DFT results

| Compound | Space group | Method | E_form [eV per atom] | measured |
|---|---|---|---|---|
| CsPt2Zn2 | I4/mmm | r2SCAN+rVV10 | -0.17 | - |
| MgBeSi2As4 | I-4 | HSE | -0.29 | - |
| RhZr4Te8 | P-3m1 | r²SCAN | -0.96 | - |
| K2ZrO2(O2) | C2/c | r²SCAN | -2.33 | - |
| Ni3Si5P | P3m1 | r²SCAN | -0.27 | - |
| Hf2O3Te | Pca2_1 | r2SCAN+rVV10 | -3.09 | - |
| RhBi4 | Im-3m | r²SCAN | 0.18 | - |
| Li4MgZr3N6 | P3 | r²SCAN | -1.31 | - |
| Hf2Zr4Fe9Co3 | P-3m1 | r²SCAN | -0.22 | - |
| Na2Mg4TiF14 | C2/m | r²SCAN | -3.63 | - |
| InS | I4/mcm | r2SCAN+rVV10 | -0.58 | InS (Pnnm): formation enthalpy = -133.9 kJ/mol (298 K) |
| Li7CuF8 | Fm-3m | r²SCAN | -2.86 | - |